First-principles data

Q: What does r2SCAN and r2SCAN+rVV10 give for ordered Mg0.2Cd0.8Se (R3m)?
A: The low-frequency dielectric constant is 9.1.